* model 3 of an O vacancy near the interface of SiO₂ on polar 4H-SiC faces, d = 2.7 Å into a-SiO₂ from interface 1, 4H-SiC(0001) Si face / a-SiO₂, 2 Si nearest neighbors: HSE (remark: one site in one model; shallow levels aren't counted) stable charge with the Fermi level at the VBM of 4H-SiC 2 e, stable charge with the Fermi level at the CBM of 4H-SiC 0.00 e